Relaxed structures from a DFT study of the Zn vacancy at the Zn core of the 30° Shockley partial in ZnSe (F-43m)

They can include metastable forms and reference structures, such as a clean host or a free molecule. Learned potentials proposed many of the starting structures, and made any amorphous part.

The defect in the perfect supercell (Se288Zn287, charge +2), relaxed in r2SCAN:
575
Lattice="20.8208 -19.63 0 20.8208 19.63 0 0 0 16.0279" pbc="T T T"
Se 20.828 -17.167 0
Se 16.2 -13.896 0.002
Se 11.569 -10.632 0.002
Zn 13.883 -9.816 -0.001
Zn 9.253 -6.548 0.001
Se 37.028 -4.075 0.024
Zn 4.629 -3.27 0.002
Se 4.63 -0.815 -0.001
Se 32.396 -0.806 0.016
Se 39.337 -0.807 0.01
Zn 0.009 0.009 0.006
Zn 34.705 0.014 0.014
Se 27.763 2.453 0.001
Se 34.706 2.468 0.009
Zn 23.134 3.275 0
Zn 30.075 3.271 0.007
Zn 37.021 3.28 0.007
Se 23.132 5.729 0.005
Se 30.076 5.726 0.006
Zn 25.446 6.544 0.006
Zn 32.389 6.543 0.005
Zn 18.5 6.551 0.002
Se 18.489 9.007 0.002
Se 25.445 8.998 0.009
Zn 20.809 9.813 0.009
Zn 27.759 9.813 0.006
Zn 13.892 9.92 0.02
Se 20.829 12.27 0.03
Se 27.76 12.267 0.005
Zn 23.143 13.091 0.013
Se 23.135 15.544 0.006
Zn 18.511 16.368 0.019
Zn 16.101 13.095 0.087
Zn 29.9 -6.346 0.395
Zn 10.416 9.782 1.942
Zn 19.671 -16.353 2.004
Se 19.671 -13.898 2
Se 26.609 -13.905 1.991
Zn 15.041 -13.083 2.006
Zn 21.985 -13.083 1.995
Se 15.041 -10.629 2.002
Se 21.989 -10.628 1.99
Se 28.926 -10.641 1.989
Zn 10.41 -9.818 2.007
Zn 17.356 -9.813 1.997
Zn 24.304 -9.817 1.984
Se 10.412 -7.363 2.004
Se 17.356 -7.359 1.994
Se 24.296 -7.361 1.981
Se 31.303 -7.378 2.002
Zn 12.726 -6.547 2.001
Zn 19.668 -6.539 1.988
Zn 26.595 -6.539 1.991
Zn 33.667 -6.545 1.972
Se 5.784 -4.09 2.005
Se 12.727 -4.092 1.998
Se 19.667 -4.084 1.992
Se 26.617 -4.086 1.987
Se 33.555 -4.082 2.03
Zn 8.097 -3.274 2.002
Zn 15.041 -3.276 1.996
Zn 21.979 -3.266 1.991
Zn 35.863 -3.264 2.021
Zn 28.919 -3.234 2.006
Se 1.161 -0.812 2.008
Se 8.099 -0.819 1.998
Se 15.042 -0.821 1.993
Se 21.979 -0.813 1.996
Se 28.92 -0.795 2.005
Se 35.863 -0.806 2.016
Zn 3.475 0.003 2.004
Zn 10.411 -0.003 1.994
Zn 17.352 0.005 1.995
Zn 24.292 0.005 1.998
Zn 31.241 0.004 2.019
Zn 38.176 0.008 2.012
Se 3.474 2.457 1.999
Se 10.412 2.454 1.989
Se 17.349 2.462 1.994
Se 24.291 2.458 2.003
Se 31.235 2.459 2.012
Se 38.177 2.462 2.008
Zn 5.787 3.27 1.995
Zn 12.723 3.272 1.986
Zn 19.664 3.277 2.001
Zn 26.604 3.273 2.004
Zn 33.547 3.278 2.014
Se 12.724 5.73 1.975
Se 19.659 5.733 2.004
Se 26.603 5.727 2.009
Se 33.548 5.731 2.008
Zn 8.102 6.53 1.987
Zn 21.974 6.546 2.009
Zn 28.917 6.542 2.01
Zn 15.033 6.552 1.995
Se 15.035 9.008 2.003
Se 21.969 9.001 2.013
Se 28.917 8.996 2.009
Zn 17.342 9.825 2.017
Zn 24.285 9.815 2.012
Se 17.359 12.278 2.037
Se 24.29 12.27 2.017
Zn 19.665 13.098 2.029
Zn 26.605 13.086 2.01
Se 19.671 15.55 2.018
Zn 21.984 16.365 2.013
Se 20.823 -17.173 4.007
Zn 23.137 -16.358 4.003
Se 16.197 -13.9 4.008
Se 23.137 -13.903 3.999
Zn 18.511 -13.084 4.003
Zn 25.45 -13.09 3.995
Se 11.57 -10.632 4.009
Se 18.512 -10.63 3.999
Se 25.451 -10.634 3.99
Zn 13.884 -9.816 4.007
Zn 20.825 -9.814 3.993
Zn 27.76 -9.816 3.988
Se 13.886 -7.361 4.003
Se 20.82 -7.359 3.991
Se 27.772 -7.36 3.978
Zn 9.254 -6.547 4.008
Zn 16.201 -6.545 4
Zn 23.129 -6.539 3.985
Zn 30.09 -6.545 3.983
Se 9.255 -4.093 4.004
Se 16.2 -4.09 3.998
Se 23.138 -4.087 3.992
Se 30.078 -4.089 3.992
Se 37.019 -4.087 4.025
Zn 4.629 -3.272 4.01
Zn 11.568 -3.277 4.001
Zn 18.512 -3.268 3.999
Zn 25.449 -3.267 3.993
Zn 32.395 -3.273 4.021
Se 4.628 -0.819 4.006
Se 11.569 -0.821 3.997
Se 18.509 -0.811 3.999
Se 25.449 -0.815 4.001
Se 32.391 -0.817 4.022
Se 39.33 -0.812 4.015
Zn 0.003 0.004 4.011
Zn 6.942 -0.004 4.002
Zn 13.881 -0.005 3.994
Zn 20.823 0.004 4.001
Zn 27.757 0.012 4.011
Zn 34.703 0.005 4.018
Se 6.942 2.451 3.998
Se 13.882 2.451 3.987
Se 20.819 2.46 4.005
Se 27.761 2.462 4.011
Se 34.704 2.459 4.015
Zn 9.255 3.264 3.995
Zn 16.192 3.276 3.999
Zn 23.134 3.274 4.009
Zn 30.076 3.271 4.017
Zn 37.017 3.276 4.011
Se 9.258 5.72 3.99
Se 16.189 5.735 4.001
Se 23.13 5.729 4.013
Se 30.077 5.726 4.013
Zn 11.57 6.539 3.981
Zn 18.503 6.549 4.009
Zn 25.445 6.543 4.013
Zn 32.389 6.544 4.013
Se 11.573 8.995 3.961
Se 18.501 9.005 4.021
Se 25.442 8.997 4.016
Zn 13.886 9.821 4.006
Zn 20.816 9.819 4.019
Zn 27.757 9.812 4.013
Se 20.818 12.274 4.03
Se 27.761 12.266 4.013
Zn 16.197 13.086 4.037
Zn 23.133 13.09 4.02
Se 23.136 15.543 4.015
Zn 18.509 16.364 4.019
Se 13.886 12.274 4.055
Zn 19.664 -16.357 6.01
Se 19.663 -13.903 6.007
Se 26.603 -13.91 5.998
Zn 15.04 -13.085 6.012
Zn 21.976 -13.088 6.002
Se 15.042 -10.631 6.009
Se 21.974 -10.634 5.998
Se 28.916 -10.641 5.985
Zn 10.41 -9.818 6.013
Zn 17.357 -9.814 6.005
Zn 24.284 -9.819 5.99
Se 10.413 -7.364 6.011
Se 17.359 -7.36 6.004
Se 24.277 -7.364 5.986
Se 31.239 -7.373 5.962
Zn 12.726 -6.548 6.007
Zn 19.673 -6.541 6.003
Zn 26.579 -6.54 5.969
Se 5.782 -4.093 6.013
Se 12.727 -4.093 6.003
Se 19.67 -4.087 6.001
Se 26.604 -4.089 5.994
Se 33.543 -4.09 6.034
Zn 8.096 -3.278 6.009
Zn 15.041 -3.277 6
Zn 21.984 -3.271 6.001
Zn 28.913 -3.263 5.993
Zn 35.852 -3.266 6.016
Se 1.156 -0.817 6.015
Se 8.097 -0.824 6.005
Se 15.042 -0.822 5.995
Se 21.98 -0.817 6.004
Se 28.918 -0.812 6.008
Se 35.857 -0.813 6.022
Zn 3.47 -0.002 6.01
Zn 10.411 -0.01 6.001
Zn 17.351 0.007 6.003
Zn 24.293 -0.001 6.009
Zn 31.233 -0.003 6.024
Zn 38.171 0.003 6.016
Se 10.411 2.445 5.997
Se 3.47 2.452 6.006
Se 17.347 2.465 6.006
Se 24.291 2.454 6.011
Se 31.234 2.452 6.02
Se 38.171 2.456 6.015
Zn 5.783 3.265 6.002
Zn 12.724 3.259 5.991
Zn 19.662 3.277 6.008
Zn 26.604 3.272 6.018
Zn 33.546 3.272 6.019
Se 12.727 5.713 5.981
Se 19.657 5.734 6.016
Se 26.603 5.726 6.017
Se 33.547 5.727 6.016
Zn 8.095 6.533 5.991
Zn 15.033 6.545 6.008
Zn 21.973 6.545 6.017
Zn 28.917 6.54 6.018
Se 15.029 9.003 6.022
Se 21.968 9.001 6.025
Se 28.918 8.995 6.016
Zn 10.407 9.8 5.961
Zn 17.341 9.817 6.023
Zn 24.285 9.814 6.021
Se 24.288 12.268 6.022
Zn 19.655 13.093 6.029
Zn 26.603 13.083 6.016
Se 19.663 15.545 6.024
Zn 21.979 16.361 6.017
Zn 33.549 -6.542 6.058
Se 17.339 12.274 6.054
Zn 29.998 -6.527 7.884
Se 20.817 -17.176 8.014
Zn 23.131 -16.363 8.009
Se 16.197 -13.903 8.015
Se 23.128 -13.909 8.005
Zn 18.511 -13.085 8.012
Zn 25.44 -13.096 7.999
Se 11.57 -10.634 8.016
Se 18.513 -10.631 8.009
Se 25.434 -10.642 7.992
Zn 13.884 -9.817 8.013
Zn 20.826 -9.813 8.006
Zn 27.742 -9.827 7.979
Se 13.885 -7.362 8.01
Se 20.833 -7.359 8.007
Se 27.715 -7.372 7.97
Zn 9.253 -6.55 8.015
Zn 16.2 -6.545 8.007
Zn 23.149 -6.544 8.008
Se 9.254 -4.096 8.011
Se 16.198 -4.09 8.005
Se 23.142 -4.09 8.005
Se 30.066 -4.086 7.993
Se 37.01 -4.079 8.025
Zn 4.625 -3.276 8.017
Zn 11.568 -3.281 8.008
Zn 18.511 -3.269 8.004
Zn 25.455 -3.276 8.007
Zn 32.388 -3.287 8.042
Se 4.624 -0.823 8.013
Se 11.569 -0.827 8.004
Se 18.508 -0.813 8.005
Se 25.452 -0.822 8.011
Se 32.388 -0.828 8.028
Se 39.324 -0.815 8.022
Zn -0.001 0.001 8.017
Zn 6.939 -0.01 8.008
Zn 13.884 -0.016 7.999
Zn 20.822 0.002 8.007
Zn 27.764 -0.006 8.02
Zn 34.697 -0.002 8.027
Se 6.938 2.444 8.005
Se 13.887 2.438 7.989
Se 27.763 2.449 8.02
Se 20.819 2.457 8.01
Se 34.702 2.453 8.022
Zn 9.252 3.255 8.001
Zn 16.19 3.284 8.011
Zn 23.134 3.272 8.014
Zn 30.075 3.267 8.023
Zn 37.015 3.273 8.018
Se 9.25 5.71 7.993
Se 16.181 5.746 8.024
Se 23.131 5.727 8.018
Se 30.076 5.722 8.021
Zn 11.565 6.515 7.982
Zn 18.499 6.548 8.019
Zn 25.446 6.542 8.021
Zn 32.389 6.541 8.019
Se 11.568 8.968 7.955
Se 18.486 9.008 8.039
Se 25.445 8.996 8.022
Zn 13.868 9.816 8.021
Zn 20.809 9.812 8.03
Zn 27.76 9.811 8.02
Se 20.814 12.268 8.03
Se 27.76 12.265 8.019
Zn 16.152 13.111 8.029
Zn 23.134 13.087 8.025
Se 23.129 15.54 8.022
Zn 18.508 16.365 8.024
Se 13.85 12.272 8.104
Se 31.129 -7.424 9.832
Zn 10.371 9.756 9.933
Zn 19.664 -16.357 10.018
Se 19.667 -13.903 10.015
Se 26.591 -13.92 10.002
Zn 15.04 -13.086 10.018
Zn 21.981 -13.086 10.011
Se 28.882 -10.663 9.981
Se 15.042 -10.632 10.016
Se 21.985 -10.63 10.009
Zn 10.411 -9.819 10.02
Zn 17.356 -9.814 10.013
Zn 24.299 -9.815 10.004
Se 10.412 -7.365 10.018
Se 17.358 -7.36 10.011
Se 24.318 -7.361 10.012
Zn 12.726 -6.548 10.014
Zn 19.672 -6.541 10.008
Zn 26.639 -6.547 10.017
Se 5.781 -4.095 10.02
Se 12.726 -4.094 10.011
Se 19.667 -4.086 10.007
Se 26.618 -4.095 10.011
Zn 8.095 -3.281 10.015
Zn 15.04 -3.277 10.008
Zn 21.981 -3.27 10.006
Zn 28.935 -3.289 10.023
Zn 35.818 -3.288 10.007
Se 1.152 -0.82 10.02
Se 8.095 -0.827 10.012
Se 15.039 -0.822 10.006
Se 21.979 -0.816 10.01
Se 28.924 -0.831 10.021
Se 35.849 -0.829 10.032
Zn 3.468 -0.006 10.016
Zn 10.409 -0.016 10.007
Zn 17.35 0.004 10.008
Zn 24.293 0.001 10.013
Zn 31.234 -0.009 10.03
Zn 38.161 -0.001 10.023
Se 3.463 2.447 10.012
Se 10.409 2.438 10.004
Se 31.234 2.449 10.027
Se 17.348 2.461 10.011
Se 24.291 2.455 10.017
Se 38.17 2.454 10.021
Zn 12.73 3.233 9.991
Zn 5.776 3.257 10.007
Zn 19.663 3.272 10.014
Zn 26.605 3.27 10.022
Zn 33.545 3.27 10.024
Se 12.733 5.683 9.973
Se 19.66 5.728 10.018
Se 26.604 5.724 10.023
Se 33.547 5.725 10.023
Zn 8.082 6.514 9.993
Zn 21.976 6.542 10.023
Zn 28.917 6.54 10.024
Zn 15.019 6.572 10.03
Se 21.973 8.998 10.028
Se 28.918 8.994 10.023
Zn 24.289 9.813 10.025
Se 17.325 12.265 10.037
Se 24.286 12.267 10.028
Zn 19.673 13.089 10.026
Zn 26.602 13.082 10.023
Se 19.653 15.543 10.035
Zn 21.975 16.358 10.026
Zn 33.392 -6.598 10.075
Se 33.52 -4.126 10.052
Se 14.988 9.047 10.068
Zn 17.325 9.789 10.053
Zn 30.192 -6.601 11.906
Se 11.506 8.827 11.898
Se 20.825 -17.168 12.021
Zn 23.14 -16.354 12.018
Se 16.198 -13.901 12.022
Se 23.142 -13.899 12.014
Zn 18.513 -13.084 12.018
Zn 25.456 -13.086 12.01
Se 11.57 -10.634 12.023
Se 18.515 -10.629 12.016
Se 25.465 -10.629 12.007
Zn 13.883 -9.817 12.019
Zn 20.829 -9.812 12.012
Zn 27.777 -9.816 12.001
Se 13.884 -7.362 12.017
Se 20.833 -7.357 12.011
Se 27.845 -7.36 12.018
Zn 9.253 -6.549 12.021
Zn 16.199 -6.545 12.013
Zn 23.146 -6.542 12.006
Se 9.254 -4.095 12.019
Se 16.197 -4.09 12.012
Se 23.139 -4.088 12.01
Se 30.111 -4.13 12.009
Zn 4.625 -3.278 12.024
Zn 11.567 -3.28 12.015
Zn 18.51 -3.268 12.011
Zn 25.448 -3.267 12.002
Se 4.62 -0.825 12.02
Se 11.568 -0.825 12.012
Se 18.508 -0.813 12.011
Se 25.452 -0.815 12.016
Se 32.392 -0.822 12.034
Se 39.331 -0.794 12.03
Zn 0.01 0.01 12.026
Zn 6.934 -0.018 12.017
Zn 13.882 -0.011 12.011
Zn 20.822 0.003 12.013
Zn 27.768 -0.003 12.02
Zn 34.699 -0.001 12.039
Se 6.926 2.435 12.012
Se 13.882 2.444 12.008
Se 20.82 2.457 12.018
Se 27.764 2.451 12.024
Se 34.705 2.456 12.029
Zn 9.237 3.23 12.009
Zn 16.189 3.278 12.013
Zn 23.134 3.272 12.021
Zn 30.075 3.268 12.028
Zn 37.018 3.275 12.025
Se 9.222 5.68 12
Se 16.184 5.738 12.019
Se 23.133 5.727 12.025
Se 30.076 5.723 12.027
Zn 11.549 6.399 11.98
Zn 18.504 6.535 12.024
Zn 25.447 6.543 12.026
Zn 32.389 6.542 12.025
Se 18.506 8.994 12.034
Se 25.445 8.997 12.029
Zn 13.715 9.812 12.044
Zn 20.823 9.815 12.033
Zn 27.76 9.811 12.026
Se 20.809 12.272 12.04
Se 27.76 12.266 12.025
Zn 23.131 13.087 12.032
Se 23.129 15.539 12.028
Zn 18.516 16.396 12.038
Se 36.99 -4.022 12.055
Zn 32.435 -3.288 12.109
Zn 16.66 13.288 12.093
Se 13.166 12.225 12.352
Se 31.869 -7.409 13.564
Zn 10.517 9.805 13.881
Zn 19.671 -16.352 14.026
Se 19.671 -13.897 14.022
Se 26.626 -13.887 14.011
Zn 15.041 -13.085 14.026
Zn 21.986 -13.082 14.017
Se 15.042 -10.63 14.023
Se 21.992 -10.626 14.015
Se 28.989 -10.587 13.993
Zn 10.41 -9.818 14.027
Zn 17.357 -9.813 14.019
Zn 24.305 -9.813 14.006
Se 10.412 -7.364 14.025
Se 17.357 -7.359 14.016
Se 24.32 -7.356 14.007
Zn 12.725 -6.547 14.021
Zn 19.671 -6.539 14.012
Zn 26.626 -6.521 13.971
Se 5.783 -4.093 14.026
Se 12.726 -4.092 14.019
Se 19.667 -4.085 14.014
Se 26.608 -4.08 14.01
Zn 8.097 -3.279 14.023
Zn 15.039 -3.276 14.016
Zn 21.98 -3.267 14.012
Zn 28.921 -3.288 13.973
Se 1.16 -0.813 14.028
Se 8.097 -0.824 14.02
Se 15.04 -0.821 14.015
Se 21.979 -0.814 14.017
Se 28.929 -0.83 14.02
Se 35.864 -0.802 14.042
Zn 3.475 0.005 14.025
Zn 10.411 -0.012 14.017
Zn 17.351 0.004 14.015
Zn 24.292 0.003 14.018
Zn 31.242 -0.004 14.034
Zn 38.175 0.009 14.042
Se 10.411 2.443 14.013
Se 3.478 2.462 14.02
Se 17.348 2.461 14.015
Se 24.291 2.456 14.024
Se 31.234 2.453 14.033
Se 38.176 2.465 14.03
Zn 5.792 3.282 14.017
Zn 12.726 3.252 14.016
Zn 19.663 3.274 14.022
Zn 26.605 3.272 14.026
Zn 33.546 3.273 14.031
Se 12.725 5.705 14.008
Se 19.661 5.729 14.028
Se 26.604 5.726 14.03
Se 33.548 5.728 14.029
Zn 21.976 6.544 14.029
Zn 28.917 6.541 14.03
Zn 8.122 6.569 14.006
Zn 15.023 6.572 14.016
Se 14.989 9.03 14.013
Se 21.973 9 14.035
Se 28.918 8.996 14.03
Zn 17.315 9.789 14.017
Zn 24.289 9.815 14.033
Se 24.288 12.269 14.033
Zn 26.604 13.084 14.029
Se 19.661 15.545 14.036
Zn 21.979 16.363 14.032
Se 33.559 -4.161 14.055
Zn 35.774 -3.265 14.101
Se 17.352 12.26 14.112
Zn 19.683 13.088 14.067
Zn 23.142 -16.352 16.024
Se 23.146 -13.896 16.019
Zn 18.515 -13.081 16.025
Zn 25.459 -13.082 16.013
Se 18.516 -10.627 16.022
Se 25.476 -10.623 16.006
Zn 20.83 -9.81 16.017
Zn 27.802 -9.843 16.003
Se 13.884 -7.361 16.024
Se 20.832 -7.355 16.013
Se 27.781 -7.367 15.99
Zn 16.197 -6.544 16.019
Zn 23.145 -6.536 16.004
Se 9.255 -4.093 16.026
Se 16.197 -4.089 16.019
Se 23.14 -4.085 16.015
Se 30.11 -4.021 16.011
Zn 11.568 -3.278 16.023
Zn 18.509 -3.267 16.017
Zn 25.449 -3.264 16.018
Zn 32.491 -3.27 15.998
Se 11.57 -0.823 16.021
Se 18.508 -0.812 16.018
Se 25.451 -0.814 16.022
Zn 6.943 0 16.022
Zn 13.883 -0.009 16.019
Zn 20.822 0.004 16.021
Zn 27.765 -0.001 16.017
Se 13.885 2.447 16.018
Se 6.945 2.457 16.018
Se 20.82 2.459 16.025
Zn 9.257 3.273 16.013
Zn 16.192 3.28 16.018
Se 9.264 5.732 16.008
Se 16.185 5.739 16.016
Zn 11.572 6.562 15.999
Se 11.588 9.019 15.964
Se 13.847 12.33 15.972
